In2GaAlO6 (R3); MACE-MPA-0+D3(BJ) (machine-learned potential); volume 10.8 Å³/atom
rhombohedral Mg₂GeHfO₆ (R3, No. 146), Bi-for-Hf substitution, 1 in 4; DFT-PBEsol; net spin moment of the cell 1 μB; largest spin moment on one atom 0.170 μB